DFT results

crystal & space group & functional & remark & enthalpy of formation [eV/atom] \\
\hline
Nb3Cr & C2/m & optB88-vdW & doubtful: it includes the strain energy of another functional's geometry & 0.08 \\